Computed values

crystal; space group; system; theory; remark; result; experimental value
N-phase NbNaO₃; -; -; r2SCAN+rVV10; -; "ρ 4.60 g/cm3; signed distance to the hull of all other phases (positive above) -51 meV/atom; cohesive energy of the solid 6.06 eV/atom"; NbNaO3 (orthorhombic, Pbcm): density = 4.55 g/cm³
SrRb₂XeO₆; Fm3̄m, cubic; -; DFT-r2SCAN; -; "modulus of elasticity in shear 45 GPa; E 113 GPa"; -
beta-GaS; P63/mmc; -; r2SCAN+rVV10; -; "modulus of elasticity in shear 23 GPa; E 57 GPa"; -
HfGa₅ZnN₇; Cm, monoclinic; -; DFT-r2SCAN; -; "modulus of elasticity in shear 86 GPa; E 221 GPa"; -
(0001) Nb₈GaLi₇O₁₆ surface; P3̄m1, trigonal; -; DFT-r2SCAN; -; surface formation energy 0.32 J/m2; -
Cr₆CsTe₈; P3̄, trigonal; -; DFT-PBEsol; -; "ρ 6.80 g/cm3; signed distance to the hull of all other phases (positive above) 114 meV/atom; density of states at the Fermi energy 0.33 per eV per atom"; -
(0001) Al₁₀Zn₆B surface; R3m, rhombohedral; -; RPBE; on the ZnAl3 side of (0001), next to Al and Zn, at a higher saddle than the lowest, with the bond at 1.77 Å; DFT-RPBE transition state energy for dissociative chemisorption of N₂ 1.88 eV; -
Sn₂MgCa₂Li₂Te₆; R3m, rhombohedral; Hᵢ; r2SCAN+rVV10, against HSE06's band edges; -; "deepest defect level measured from the nearest band edge 0.18 eV; donor transition level below the conduction band minimum 0.92 eV; acceptor level above the VBM 0.18 eV; H⁺ interstitial formation energy at the valence band edge 1.65 eV"; -
β-HfB₂O₅; -; -; DFT-HSE06; -; volume 8.5 Å3/atom; -
AlSiCN; P3m1, trigonal; -; r2SCAN+rVV10; -; "ρ 3.25 g/cm3; signed distance to the hull of all other phases (positive above) 34 meV/atom; cohesive energy of the solid 6.23 eV/atom"; -
Sc₂Ge₃Br₁₂; P3̄1m, trigonal; Ga_Ge; r2SCAN+rVV10, against HSE06's band edges; -; "donor transition level below the conduction band minimum 1.49 eV; acceptor level above the VBM 1.66 eV; deepest defect level measured from the nearest band edge 1.49 eV"; -
CaMoO4; I41/amd; -; DFT-r2SCAN; -; total magnetic moment per atom 0.00 μ_B/atom; -